Calculated properties

Compound; Symmetry; Case; Theory; Result
Mn2NiAl3; P4/mmm; (110) surface plane, 5.9 Å thin film; r2SCAN meta-GGA; "mean distance to the nearest neighbour 2.536 Å; distance between the film's outermost nuclei 4.150 Å; shortest distance between two atoms 2.390 Å"
CsRbOsO4; I-4; -; DFT (PBEsol); bulk modulus 15 GPa